First-principles data

Crystal & Space group & System & Functional & Calculated band gap [eV] \\
\hline
Hf2Ta2TiSe10 & P3m1 & +1.5% biaxial strain in the (0001) plane & PBE+D3(BJ) & 0.00 \\